Mn2CoNi (Pmmm) ((001) in-plane biaxial strain of -1%) was studied in DFT (LDA), where its density of states within about 0.4 eV of the Fermi level equals 1.325 states/eV per atom and its largest spin moment on one atom equals 1.869 μB.